Compound	Space group	Case	Method	Remark	Result	experiment
NiRhF6	P312	neutral H at an interstitial site (H_i), 24-atom host supercell	r2SCAN	-	net spin moment of the cell 8 μB; largest spin moment on one atom 1.804 μB	-
YAu3	Pmmn	-	optPBE-vdW	-	formation energy -0.77 eV per atom	-
Au9Sn	C2/m	(010) surface, 6.2 Å film	HSE06	-	density of states within about 0.2 eV of the Fermi level 0.265 states/eV per atom	-
HfZrZn4	Immm	-	PBEsol	-	formation energy -0.29 eV per atom	-
copper(I) tetrathiophosphate	Pmn2_1	Sb substitutional on S (Sb_S) (site 2 of 3), x_Sb = 12.5%	PBEsol+D3(BJ)	-	computed gap between filled and empty levels 0.000 eV	-
AgMnTiS4	Imma	Pt substituting for Ag, 1 in 4	r2SCAN	doubtful: it includes the strain energy of another functional's geometry	substitution energy 0.67 eV	-
NaZnSO4F	C2/c	Se substitutional on O (Se_O) (site 2 of 2), site fraction 1/16	r2SCAN	-	substitution energy 3.73 eV	-
Hf3ZrTaS10	P3m1	neutral S vacancy (V_S) (site 4 of 10), 45-atom supercell, referenced to the pure elements	rVV10	-	formation energy 2.67 eV	-
B4P2AsSb	Pmm2	neutral B vacancy (V_B) (next to 2 As and 2 P), 32-atom host supercell	r2SCAN	doubtful: the moment doesn't fit the electron count, so bands are partly filled on this k-mesh	net spin moment of the cell 1.815 μB; largest spin moment on one atom 0.140 μB	-
In2Ga4Te3Se3	Cm	-	MACE-MPA-0+D3(BJ) (machine-learned potential)	-	shear modulus (Hill average) 14.34 GPa; Young's modulus (Hill average) 36.48 GPa; Poisson's ratio (Hill average) 0.272	-
Pt8In2P	P4/mmm	neutral In interstitial (In_i), 33-atom supercell, referenced to the pure elements	HSE06	doubtful: it includes the strain energy of another functional's geometry	formation energy 2.55 eV	-
HfSSe	C2/c	-	HSE06+D3	-	volume 24.2 Å³ per atom	-
Ga6Al2AsSb7	P3m1	neutral Ga-on-Al antisite (Ga_Al) (site 1 of 2), 48-atom supercell, referenced to the pure elements	MACE-MPA-0+D3(BJ) (machine-learned potential)	-	formation energy -0.06 eV	-
Ca2Pd3AgAs4	P-4m2	neutral As-on-Ca antisite (As_Ca), 40-atom host supercell	HSE06	-	density of states within about 0.4 eV of the Fermi level 0.288 states/eV per atom	-
V2ZnN	R-3m	(11-20) surface plane, 4.3 Å thick film	PBEsol	-	surface energy 2.54 J/m²	-
ThCr2Si2-type SrCo2Si2	-	(100) surface plane, 3.9 Å thick film	BLYP	-	density of states within about 0.2 eV of the Fermi level 1.169 states/eV per atom	-
Fe5PtPd4	P4/mmm	-	r2SCAN	-	magnetic moment 1.76 μB per atom	-
CdZn5S3Se3	Cm	neutral S-on-Se antisite (site 3 of 3), 36-atom cell, from the pure elements	PBEsol	-	formation energy -0.27 eV	-
HfIn2	-	(001)-oriented film, film thickness ~13 Å	r2SCAN	-	work function 3.91 eV	-
HfZr3Sn2S4Se8	Cm	-	MACE-MPA-0+D3(BJ) (machine-learned potential)	-	bulk modulus 30 GPa	-
PdAu4Al	Amm2	(010) surface plane, 6.0 Å thick film	LDA	-	computed band gap 0.00 eV	-
TiMnO4	P21/c	neutral Ti-on-Mn antisite, 36-atom cell	r2SCAN	-	mean outward shift of the defect site's first shell of neighbours 0.046 Å; largest shift of a host atom 0.050 Å	-
Mg6GaAl	P4/mmm	neutral Ga-on-Al antisite (Ga_Al), 64-atom supercell, referenced to the pure elements	vdW-DF-cx	doubtful: it includes the strain energy of another functional's geometry	formation energy -0.35 eV	-
chalcopyrite InGaAs2	-	(110) surface plane, 6.2 Å thick film	PBEsol	-	computed band gap 0.35 eV	Ga0.5In0.5As (alloy): band gap = 0.8 eV (polycrystal, 100 K, direct, n = 5e16 to 2.5e18 cm-3, photoconductivity)